Calculated properties

monoclinic GeSi₂ [Cm, no. 8], under uniaxial strain of +0.75% in the [001] direction
functional: Tersoff (force field)
energy relative to the unstrained cell: 0.478 meV/atom
uniaxial stress, positive in tension: 0.981 GPa

theta-Al2O3 [C2/m], +1.6% biaxial strain in the (001) plane
functional: rigid-ion Morse (force field)
energy relative to the unstrained cell: 5.016 meV/atom
mean in-plane stress, positive in tension: 5.707 GPa

monoclinic BeGa₂O₄ [P2₁/m, no. 11], biaxially strained by +1.2% in the (001) plane
functional: GFN1-xTB (tight binding)
energy relative to the unstrained cell: 1.977 meV/atom
mean in-plane stress, positive in tension: 2.215 GPa

rhombohedral ScGa₃O₆ [R3, no. 146], under uniaxial strain of +2.25% in the [112̄0] direction
functional: GFN1-xTB (tight binding)
energy relative to the unstrained cell: 2.061 meV/atom
uniaxial stress, positive in tension: 2.894 GPa

cubic barium zirconium oxide [Pm3̄m, no. 221], biaxially strained by +3% in the (001) plane
functional: MACE-MPA-0 (machine-learned potential)
energy relative to the unstrained cell: 24.99 meV/atom
mean in-plane stress, positive in tension: 8.115 GPa

rhombohedral ordered PbSe₀.₂₅Te₀.₇₅ [R3̄m, no. 166], biaxially strained by +1.2% in the (0001) plane
functional: CHGNet 0.3.0 (machine-learned potential)
energy relative to the unstrained cell: 0.570 meV/atom
mean in-plane stress, positive in tension: 0.230 GPa

trigonal K₁.₅Na₀.₅CrO₄, biaxially strained by +2% in the (101̄0) plane
functional: CHGNet 0.3.0 (machine-learned potential)
energy relative to the unstrained cell: -1.965 meV/atom
mean in-plane stress, positive in tension: 0.019 GPa

tetragonal rutile vanadium(IV) oxide, biaxially strained by +1.6% in the (100) plane
functional: SevenNet-0 (machine-learned potential)
energy relative to the unstrained cell: 3.675 meV/atom
mean in-plane stress, positive in tension: 2.376 GPa

orthorhombic W₂MoSi₆ [C222, no. 21], biaxially strained by +1% in the (001) plane
functional: GGA-PBEsol
energy relative to the unstrained cell: 3.467 meV/atom
mean in-plane stress, positive in tension: 4.176 GPa

rutile tin(IV) oxide, biaxially strained by +2.4% in the (110) plane
functional: GGA-PBE
energy relative to the unstrained cell: 19.00 meV/atom
mean in-plane stress, positive in tension: 9.854 GPa

InS, sheet, +3% uniaxial strain along a shortest lattice vector
functional: PET-OMAD-S (machine-learned potential)
energy relative to the unstrained cell: 4.066 meV/atom
uniaxial stress, positive in tension: 1.371 N/m

trigonal ordered Ge₀.₂₅Si₀.₇₅C [P3m1, no. 156], biaxially strained by -1% in the (0001) plane
functional: LDA
energy relative to the unstrained cell: 4.056 meV/atom
mean in-plane stress, positive in tension: -6.165 GPa

trigonal Ga₂AlSbAs₂ [P3m1, no. 156], under uniaxial strain of -3% in the [112̄0] direction
functional: GGA-PBE
energy relative to the unstrained cell: 6.260 meV/atom
uniaxial stress, positive in tension: -2.736 GPa

orthorhombic Sb₂SSeI₂ [Pmn2₁, no. 31], shear strain of +3.6% between the [100] and [001] directions
functional: PBE+D3(BJ)
energy relative to the unstrained cell: 2.663 meV/atom
shear stress: 0.788 GPa

orthorhombic In₅Al₂PAs₆ [Imm2, no. 44], biaxially strained by -1.5% in the (001) plane
functional: PET-OMat-S+D3(BJ) (machine-learned potential)
energy relative to the unstrained cell: 3.021 meV/atom
mean in-plane stress, positive in tension: -1.248 GPa

rhombohedral ordered Sn₀.₃Ge₀.₄Si₀.₃ [R3m, no. 160], shear strain of +5.4% between the [11̄00] and [0001] directions
functional: GGA-PBEsol
energy relative to the unstrained cell: 7.880 meV/atom
shear stress: 1.822 GPa